According to HISS, the (101̄0) surface plane of AuPd₂Ba (R3̄m, No. 166) (8.0 Å thin film) has a density of states within about 0.2 eV of the Fermi energy of 0.331 states/eV per atom.

According to WC, the (100) surface of Nb3B4 (Immm) (7.8 Å film) has a density of states within about 0.2 eV of the Fermi energy of 0.304 states/eV per atom.

At the PBEsol level, the (110) surface plane of Al₂YLa (P4/mmm, No. 123) (10.3 Å thin film) shows a density of states within about 0.2 eV of the Fermi energy of 0.634 states/eV per atom.

At the r2SCAN level, the (110) surface of NbPt2 (I4/mmm) (7.2 Å film) shows a density of states within about 0.2 eV of the Fermi energy of 0.583 states/eV per atom.

At the HSE12s level, a (101̄0)-oriented film of GaRhLa (≈12-Å-thick layer with the outermost La substituted by Zr, indices in the ordered crystal's lattice basis) shows a density of states within about 0.2 eV of the Fermi energy of 0.510 states/eV per atom.

According to HISS, the (100) surface plane of PtCuSrGe₂ (I4̄m2, No. 119) (10.7 Å thin film) (remark: doubtful) has a density of states within about 0.2 eV of the Fermi energy of 0.373 states/eV per atom.

At the r²SCAN+SOC level, Au₃Ba₄ (P1̄, No. 2) shows a density of states within about 0.2 eV of the Fermi energy of 0.711 states/eV per atom.

According to HSE06, GaPtGe (F4̄3m, No. 216) has a density of states within about 0.2 eV of the Fermi energy of 0.275 states/eV per atom and a Fermi velocity averaged over the Fermi surface of 11.25 10⁵ m/s.

At the r2SCAN level, the (100) surface plane of trirutile V₂WO₆ (9.3 Å thin film) (remark: doubtful: the run may have ended in a false, metastable or unconverged electronic or spin state) shows a density of states within about 0.2 eV of the Fermi energy of 0.210 states/eV per atom, a spin polarization around the Fermi energy of 94.36 % and a highest spin magnetic moment among all atomic sites of 1.637 μB.

According to PBEsol, the (010) surface plane of RuTiSi (Pnma, No. 62) (7.9 Å thin film) has a density of states within about 0.2 eV of the Fermi energy of 0.804 states/eV per atom.

According to GAM, the (112̄0) surface plane of Ge₃Si₂C (P3m1, No. 156) (5.5 Å thin film) has a density of states within about 0.2 eV of the Fermi energy of 0.253 states/eV per atom.

According to r²SCAN+SOC, the (110) surface plane of RuH (Fm3̄m, No. 225) (5.6 Å thin film) has a density of states within about 0.2 eV of the Fermi energy of 0.696 states/eV per atom.

At the r²SCAN+SOC level, an ultrathin sheet of GeBiGaTe₄ (C2/m, No. 12) (1L) shows a density of states within about 0.2 eV of the Fermi energy of 0.319 states/eV per atom.

According to PBEsol, TiNiCu2 (P4/nmm) has a density of states within about 0.2 eV of the Fermi energy of 0.483 states/eV per atom.

At the HSE03 level, the (100) surface plane of Al₂GaAuLa (Imm2, No. 44) (8.6 Å thin film) shows a density of states within about 0.2 eV of the Fermi energy of 0.485 states/eV per atom.

According to HISS, the (112̄0) surface plane of GaCuSr₂ (R3m, No. 160) (8.7 Å thin film) has a density of states within about 0.2 eV of the Fermi energy of 0.626 states/eV per atom.

According to SCAN+rVV10, AuZr (P4/mmm, No. 123) has a density of states within about 0.2 eV of the Fermi energy of 0.998 states/eV per atom and a Fermi velocity averaged over the Fermi surface of 5.490 10⁵ m/s.

At the PBEsol level, ScMg₅Ca₄ (P4/mmm, No. 123) shows a density of states within about 0.2 eV of the Fermi energy of 0.975 states/eV per atom.

At the PBEsol level, the (001) surface plane of NiYMg₂ (Cmcm, No. 63) (12.3 Å thin film) shows a density of states within about 0.2 eV of the Fermi energy of 0.577 states/eV per atom.

At the PBEsol level, MoRu7 (P-6m2) shows a density of states within about 0.2 eV of the Fermi energy of 0.866 states/eV per atom, a shear modulus (VRH average) of 190.2 GPa, a VRH-averaged elastic modulus E of 479.8 GPa, an elastic stiffness coefficient c11 of 579.9 GPa, an elastic stiffness coefficient c12 of 220.8 GPa and an elastic stiffness coefficient c13 of 186.3 GPa.

At the r2SCAN level, Al₇Ag₃ (C2/m, No. 12) shows a density of states within about 0.2 eV of the Fermi energy of 0.304 states/eV per atom.

According to PBEsol, FeVTa₆ (I4/mmm, No. 139) has a density of states within about 0.2 eV of the Fermi energy of 0.998 states/eV per atom, a shear modulus (VRH average) of 64.13 GPa, a VRH-averaged elastic modulus E of 175.0 GPa, an elastic stiffness coefficient c11 of 299.6 GPa, an elastic stiffness coefficient c12 of 179.3 GPa and an elastic stiffness coefficient c13 of 166.4 GPa.

At the r2SCAN level, a (101̄0)-oriented film of Zr₃C₂N (parent-cubic {211} orientation, thickness of about 8 Å, with replacement of the outermost carbon by silicon) shows a density of states within about 0.2 eV of the Fermi energy of 0.528 states/eV per atom.

At the PBEsol level, the (100) surface plane of ZnCo₂Sc₂ (Immm, No. 71) (11.8 Å thin film) shows a density of states within about 0.2 eV of the Fermi energy of 0.745 states/eV per atom.

According to rMS-RPBEl, Sn₂NiBa (R3̄m, No. 166) has a density of states within about 0.2 eV of the Fermi energy of 0.426 states/eV per atom and a Fermi velocity averaged over the Fermi surface of 5.877 10⁵ m/s.

According to BEEF-vdW, the (0001) surface plane of rhombohedral EuOF (12.8 Å thin film) has a density of states within about 0.2 eV of the Fermi energy of 1.519 states/eV per atom, a spin polarization around the Fermi energy of 100 % and a highest spin magnetic moment among all atomic sites of 6.088 μB.

According to r2SCAN, the (101̄0) surface plane of Al₂InC (P6₃/mmc, No. 194) (5.4 Å thin film) has a density of states within about 0.2 eV of the Fermi energy of 0.208 states/eV per atom.

At the r²SCAN+SOC level, the (110) surface plane of RuMoHf₂ (P4/mmm, No. 123) (11.4 Å thin film) shows a density of states within about 0.2 eV of the Fermi energy of 1.072 states/eV per atom.

At the PBEsol level, the (100) surface plane of GaAg₂SrGe (I4mm, No. 107) (6.7 Å thin film) shows a density of states within about 0.2 eV of the Fermi energy of 0.540 states/eV per atom.

According to PBEsol, the (100) surface of Ta2Pt (I4/mcm) (12.7 Å film) has a density of states within about 0.2 eV of the Fermi energy of 0.967 states/eV per atom.

According to vdW-DF-cx, the (010) surface plane of SnAu₃La₃Mg₂ (Amm2, No. 38) (19.6 Å thin film) has a density of states within about 0.2 eV of the Fermi energy of 0.741 states/eV per atom.

According to PBEsol, the (100) surface plane of GaIn₂Zr (I4/mmm, No. 139) (8.2 Å thin film) has a density of states within about 0.2 eV of the Fermi energy of 0.759 states/eV per atom.